Computed values

BaSb4O6 (P4/mmm) by SCAN+rVV10 => atomic volume 16 Å3/atom